First-principles data

DFT-LDA gives Zr2Nb3SiCN3 (Cm) (remark: doubtful: it includes the strain energy of another functional's geometry) a Zr2Nb3C2N3–Zr2Nb3Si2N3 mixing energy (Cm endmembers as reference) of 160.7 meV per atom.